Sn$_{4}$Ir$_{4}$Sr$_{3}$ (I-43m) by DFT-r2SCAN → average Bader volume of Sr 20.2 Å³, average Bader volume of Ir 25.5 Å³, average Bader volume of Sn 26.1 Å³
CaIr3B2 (P6/mmm) by DFT-r2SCAN → imaginary part of the interband dielectric function at 3 eV 14, imaginary part of the interband dielectric function at 5 eV 9.3
SrSO4 (Cmcm) by DFT-r2SCAN → distance to the convex hull 9 meV per atom, atomization energy per atom 5.10 eV/atom, density 3.50 g/cm^3; vs measured: SrSO4 (celestine, Pnma): density 3.96 g/cm³
K$_{2}$PdS$_{4}$C$_{4}$N$_{4}$ (P2$_{1}$/c) by DFT-r2SCAN → distance to the convex hull 201 meV per atom, atomization energy per atom 4.67 eV/atom, density 2.27 g/cm^3; vs measured: density 2.37 g/cm³ (single crystal, flotation)
NiSr$_{2}$P (R3m) by r2SCAN+rVV10 → ε$_{1}$ at 633 nm -1.8, imaginary part of the relative permittivity at 633 nm 11
Sc$_{2}$NaKCl$_{8}$ (P2/m) by r2SCAN+rVV10 → conduction-band effective mass 2.50 m_e
Rh$_{2}$Zr (P6$_{3}$/mmc) by DFT-r2SCAN → distance between the nearest zirconium and rhodium atoms 2.59 angstrom, closest Rh–Rh contact distance 2.76 angstrom
AmK$_{3}$Si$_{2}$O$_{7}$ (Cmcm) by DFT-r2SCAN → electric field gradient (EFG) V$_{zz}$ at silicon nuclei 2.41 ×10²¹ V/m², asymmetry parameter η of the Si EFG tensor 0.04